- Zr3HfO8 (zirconium hafnium oxide) (space group P-4m2), -2% biaxial strain in the (001) plane: DFT-PBE direction-averaged hole mass mh (harmonic mean) 1.139 mₑ
- Mn-Fe-Ni compound Mn2FeNi9 (space group Cmmm), +2% biaxial strain in the (001) plane: DFT-PBE magnetic moment per atom 1.26 Bohr magnetons per atom